DFT results

We ran r²SCAN on intermetallic HfZrCu2 (space group P4/mmm, No. 123) and found that its energy of formation is -0.12 eV per atom.
We ran r²SCAN on calcium palladium germanide (CaPd2Ge) (space group Cmcm, No. 63) and found that its energy of formation is -0.72 eV per atom.
We ran r²SCAN on intermetallic La2Mg4RuIr (space group Amm2, No. 38) and found that its energy of formation is -0.34 eV per atom.
When MgFe3Cr2V(PO4)6 (space group P1, No. 1) is calculated with r2SCAN+U, the energy of formation is -2.33 eV per atom.
We ran r2SCAN+U on calcium nickel protactinium oxide (CaNi2PaO6) (space group P21, No. 4) and found that its energy of formation is -2.41 eV per atom.
We ran r²SCAN on intermetallic CaLaAl (space group R-3m, No. 166) and found that its energy of formation is -0.27 eV per atom.
When Fr2AgBiBr6 (space group Fm-3m) is calculated with r2SCAN+rVV10, the energy of formation is -1.29 eV per atom.
When thallium indium bromide (TlIn3Br4) (space group Cmmm, No. 65) is calculated with r2SCAN+rVV10, the energy of formation is -0.73 eV per atom.
We ran r²SCAN on intermetallic Ta2Mo3 (space group I4/mmm, No. 139) and found that its energy of formation is -0.20 eV per atom.
When intermetallic TaMn2Pt (space group P4/mmm, No. 123) is calculated with r²SCAN, the energy of formation is -0.38 eV per atom.
When CaMg2Sn2 (space group P4/nmm) is calculated with r²SCAN, the energy of formation is -0.40 eV per atom.
We ran r²SCAN on intermetallic MgGa4Al (space group P-6m2, No. 187) and found that its energy of formation is 0.01 eV per atom.